Simulation summary

According to MACE-MPA-0 (machine-learned potential), W2IrAg [Pmm2] has a formation enthalpy of 0.3 eV atom⁻¹.
At the LDA level, Ga4AlP2As3 [R3m, #160] (biaxial ε_∥ = +1%, (0001) plane) shows a cell volume per atom of 22 Å^3/atom.
At the GGA-PBEsol level, Ru6Ge2Si [P-6, #174] shows a volumetric mass density of 10.39 g/cm^3, an average distance from each atom to its closest neighbor of 2.405 Å, a lattice parameter along the a axis of 6.137 Å, a length of lattice vector c of 3.819 Å and an average Ru-site bond length (first coordination sphere) of 2.668 Å.
At the GGA-PBEsol level, ScBiFe2O6 [R3, #146] shows a volumetric mass density of 6.735 g/cm^3, an average distance from each atom to its closest neighbor of 1.996 Å, a lattice parameter along the a axis of 5.353 Å, a length of lattice vector c of 13.76 Å and a ⟨d⟩ from the Sc site to its 6 NNs of 2.133 Å.